- intermetallic PtAg$_{15}$ (P-6m2): HSE06 density of states within about 0.4 eV of the Fermi level 0.252 states/eV per atom
- intermetallic Mo$_{16}$AgAu (C2/m), under uniaxial strain of +1.6% in the [100] direction, other dimensions fixed: HSE06 density of states within about 0.4 eV of the Fermi level 0.667 states/eV per atom
- Pb$_5$Ge$_4$Si$_7$ (Pm), +3.6% shear, axes [010] and [001]: BLYP density of states within about 0.4 eV of the Fermi level 0.221 states/eV per atom
- titanium ruthenium silicide TiRuSi (Pnma), -4.5% (001) biaxial strain: mBEEF density of states within about 0.4 eV of the Fermi level 0.433 states/eV per atom
- intermetallic FePd$_8$ (I4/mmm), antiferromagnetic order between adjacent (110) planes: PBEsol density of states within about 0.4 eV of the Fermi level 1.161 states/eV per atom, largest spin moment on one atom 3.290 μB, energy relative to the ferromagnetic start 61.48 meV per Fe atom
- Co2NiIr2Al5 (P-1), P-1 order: PBEsol density of states within about 0.4 eV of the Fermi level 0.430 states/eV per atom, energy relative to the Cm order -7.702 meV/atom
- intermetallic HfTi$_2$Zn$_2$Al$_2$ (C2/m), +0.75% (001) biaxial strain: rMS-RPBEl (remark: doubtful: the average over energy may be far from the value at the Fermi level itself, and can even change the other way) density of states within about 0.4 eV of the Fermi level 0.722 states/eV per atom
- MoZr$_3$Se$_2$Te$_6$ (P2/m): LDA density of states within about 0.4 eV of the Fermi level 0.577 states/eV per atom
- ZrSeTe (C2/m): LDA density of states within about 0.4 eV of the Fermi level 0.217 states/eV per atom
- tungsten vanadium oxide WVO$_4$ (I4$_1$md), -1.5% axial strain in the [100] direction: TASK density of states within about 0.4 eV of the Fermi level 0.347 states/eV per atom
- ordered HfS$_{0.5}$Se$_{1.25}$Te$_{0.25}$ (P3m1): HSE06+D3(BJ) density of states within about 0.4 eV of the Fermi level 0.130 states/eV per atom
- Fe3Co3PdNi5 (Pmm2), at 12 GPa: SOGGA density of states within about 0.4 eV of the Fermi level 0.836 states/eV per atom, spin polarisation near the Fermi level -45.03 %, largest spin moment on one atom 2.771 μB
- Y$_8$C$_2$BiAs$_3$ (Amm2), at the lattice parameters of Y$_8$C$_2$BiSb$_3$: PBEsol density of states within about 0.4 eV of the Fermi level 0.725 states/eV per atom
- MnH2 (I4/mmm): rVV10 (remark: not the ground state) density of states within about 0.4 eV of the Fermi level 0.654 states/eV per atom, largest spin moment on one atom 2.121 μB, magnetocrystalline anisotropy (positive for an easy axis) -0.203 meV/atom, magnetocrystalline anisotropy per volume (positive for an easy axis) -5.290 MJ/m³, orbital moment of the most magnetic element 0.020 μB
- Ag3AlS4 (Amm2): r²SCAN density of states within about 0.4 eV of the Fermi level 0.545 states/eV per atom, energy relative to the I-42m order 13.49 meV/atom
- Al$_2$In$_4$NSb$_5$ (Pm): PBEsol+D3(BJ) density of states within about 0.4 eV of the Fermi level 0.168 states/eV per atom
- ordered NiGe$_{1.5}$Si$_{0.5}$ (Aem2), under 4.5 GPa: PBEsol density of states within about 0.4 eV of the Fermi level 0.345 states/eV per atom
- ordered FeCo$_2$Si$_{0.25}$Ge$_{0.75}$ (Pm-3m): MS1 density of states within about 0.4 eV of the Fermi level 0.443 states/eV per atom, spin polarisation near the Fermi level -25.77 %, largest spin moment on one atom 3.074 μB
- intermetallic LiZrCoPb (P4$_2$22): HSE06 density of states within about 0.4 eV of the Fermi level 0.333 states/eV per atom, spin polarisation near the Fermi level 4.52 %, largest spin moment on one atom 1.815 μB
- BaNb5O8 (P4/m), +0.75% biaxial strain in the (001) plane: PBEsol density of states within about 0.4 eV of the Fermi level 0.201 states/eV per atom, energy relative to the unstrained cell 1.830 meV/atom, mean in-plane stress, positive in tension 2.989 GPa
- niobium molybdenum selenide NbMoSe$_4$ (Pmma): LDA density of states within about 0.4 eV of the Fermi level 0.575 states/eV per atom
- ordered Ti$_{0.8}$Zr$_{0.2}$Se$_2$ (P-3m1): r²SCAN+D3(BJ) density of states within about 0.4 eV of the Fermi level 0.280 states/eV per atom
- Pt5Ge (C2/m): MS-PBEl density of states within about 0.4 eV of the Fermi level 0.788 states/eV per atom
- ordered NbSe$_{0.75}$S$_{1.25}$ (Cm), Cm chemical order, 58% hetero-pairs: rVV10 density of states within about 0.4 eV of the Fermi level 0.565 states/eV per atom